| Crystal | Symmetry | Method | Result |
|---|---|---|---|
| KAuF4 | I4/mcm | r²SCAN | density-of-states mass of conduction electrons 7.4 m_e; 300 K effective density of conduction-band states NC 5e+20 cm^-3; energy offset of the second conduction band from the first 0.04 eV; effective mass of holes 5.5 m_e; m*_DOS,h 10 m_e; effective density of states in the valence band at 300 K 8.2e+20 cm^-3 |
| K2MgH4 | I4/mmm | r²SCAN | electric field gradient Vzz at K 0.012 ×10²¹ V/m²; ηQ(K) 0.00; size of the K NMR quadrupolar coupling CQ 0.018 MHz; highest pure quadrupole resonance frequency of potassium 0.009 MHz; electric field gradient Vzz at Mg -0.59 ×10²¹ V/m²; ηQ(Mg) 0.00 |
| triclinic C₄H₁₀Cl₃N₂O₂U | #2 | r2SCAN+rVV10 | absolute value of the spin moment μS at the U site (SOC included) 2.39 Bohr magnetons |
| orthorhombic Y₂Ni₂Pd | #71 | r²SCAN | Y 4d orbital occupancy per atom 2.1; centre of gravity of the occupied Y 4d states with respect to the Fermi energy -2.34 eV; Ni 3d orbital occupancy per atom 8.9; centre of gravity of the occupied Ni 3d states with respect to the Fermi energy -1.80 eV; Pd 4d orbital occupancy per atom 9.3; centre of gravity of the occupied Pd 4d states with respect to the Fermi energy -3.19 eV |
| hexagonal Sc₄GaN₃ | #194 | r²SCAN | formation energy from the elements -1.78 eV per atom |
| monoclinic KV₅Se₈ | #8 | r²SCAN | K 3p orbital occupancy per atom 6.0; band center ε_3p − E_VBM of occupied K states -14.60 eV; V 3d orbital occupancy per atom 3.7; band center ε_3d − E_VBM of occupied V states -1.88 eV; Se 4p orbital occupancy per atom 4.7; band center ε_4p − E_VBM of occupied Se states -3.22 eV |
| hexagonal Mn₃Fe₃Ge₂ | #187 | r²SCAN | reflectance at 450 nm 49 %; reflectance at 550 nm 54 %; reflectance at 633 nm 56 %; reflectance at 650 nm 56 % |
| orthorhombic Hf₂PtZn | #38 | r²SCAN | first-neighbor distance r(Pt–Zn) 2.70 Å; first-neighbor distance r(Hf–Pt) 2.77 Å; first-neighbor distance r(Hf–Zn) 2.77 Å |
| Y8As3PTe3 | R-3m | r2SCAN+rVV10 | Y 4d orbital occupancy per atom 2.1; As 4s orbital occupancy per atom 1.5; centre of gravity of the occupied As 4s states with respect to the Fermi energy -11.37 eV; As 4p orbital occupancy per atom 3.9; centre of gravity of the occupied As 4p states with respect to the Fermi energy -3.27 eV; P 3p orbital occupancy per atom 4.0 |
| monoclinic C₁₃H₁₀Br₂N₂O | #15 | r2SCAN+rVV10 | CBM effective mass 2.30 m_e |
| Sc20Si12C | P2/m | r²SCAN | DOS at the Fermi level 0.54 per eV per atom |
| tetragonal NbP₂Se₈ | #118 | r2SCAN with spin–orbit coupling | r2SCAN Eg w/ SOC 1.15 eV |